When N on O's site in SrCa3Hf4O12 in Pm (site 2c at 0.69 0.31 0.66) is calculated with r²SCAN with HSE06 band edges (remark: further charges may be stable), the photoluminescence linewidth at room temperature for recombination of a conduction-band electron with the defect in charge state 0 is 0.69 eV. We ran DFT-r2SCAN on a (113)-oriented surface of lanthanum copper germanide La2CuGe6 in Amm2, orthorhombic (CuGe3-terminated, with 2 La beneath and, on the other side, terminated by 3 Ge, with 2 La beneath) and found that its average surface energy of the two slab faces is 0.77 J m⁻² and its mean direction-averaged surface stress (tensile positive) is 0.4 N/m.